DFT results

| Compound | Case | Theory | Remark | Quadrupole coupling C_Q of ¹⁷O [MHz] | Field-gradient asymmetry η |
|---|---|---|---|---|---|
| InGaZnO<sub>4</sub> with an amorphous structure | O atom (bonded to 1 In and 2 Ga; 3.05 Å from the defect) at an O vacancy (charge +2; the missing O was bonded to 1 In, 1 Ga and 2 Zn; nearest metals Ga at 2.0 Å, Zn at 2.1 Å, Zn at 2.2 Å, In at 2.4 Å and Ga at 3.5 Å) | r2SCAN | such values missed their lab check; a learned potential made the glass | 4.85 | 0.62 |